Within r²SCAN shifted to the HSE06 gap, Ba3AlO4F [Pnma] is found to have an energy at which direct absorption first reaches 1 per micrometre of 6.14 eV, a calculated absorption onset relative to the band gap of 0.39 eV, an energy at which direct absorption first reaches 10 per micrometre of 6.49 eV, a direct absorption coefficient at 589 nm of 0.00 per μm and an ideal solar cell efficiency η (thickness L = 0.5 μm, direct absorption) of 0.0 %.
Within HSE06, CeAuSiH [P-3m1, no. 164] is found to have a calculated electronic band gap of 0.00 eV.